DFT results

[AM05] Al₅Cu (Amm2, No. 38): calculated E_gap = 0.0 eV
[RPBE] CdGePSb (R3m, No. 160): cell volume per atom = 30 A^3/atom
[DFT (r2SCAN)] MoS₂, 2D form, -1.5% uniaxial strain along the shortest lattice vector: lowest optical phonon frequency at Γ (imaginary shown as negative) = 283.7 cm⁻¹
[LAK] GeSi₃C₃Sn (Cm, No. 8): near-Fermi-level density of states (DOS, window half-width ≈ 0.2 eV) = 0.046 states/eV per atom
[HSE06@PBE] In₂SbCl (Pmn2₁, No. 31), +1% uniaxial strain parallel to [010]: calculated E_gap = 0.5 eV
[DFT-PBE] Zn2SSe (P3m1), +1% biaxial strain in the (0001) plane: lowest optical phonon frequency at Γ (imaginary shown as negative) = 60.92 cm⁻¹
[DFT (LDA)] PdNi₃Mn₄ (Im-3m, No. 229), ε_biax = +3% in the (111) plane: cell volume per atom = 12 A^3/atom
[DFT-PBE] VW₄N₅ (I4/m, No. 87), at 3 gigapascals (remark: doubtful): near-Fermi-level density of states (DOS, window half-width ≈ 0.2 eV) = 0.525 states/eV per atom, largest atomic spin magnetic moment = 1.644 μ_B
[mBJ] cubic ZrPbO₃: calculated direct gap Eg,dir = 3.531 eV
[hybrid DFT (HSE06)] AgNaO (F-43m, No. 216): calculated direct gap Eg,dir = 0.187 eV
[PET-OMat-S (machine-learned potential)] In3Al2NP4 (R3m) (remark: without LO-TO splitting): highest phonon wavenumber at q = 0 (without LO–TO splitting) = 495 cm⁻¹
[DFT-PBEsol] ZnCoO₂ (R-3m, No. 166), R-3m before relaxation: net spin moment = 0.8 μB/atom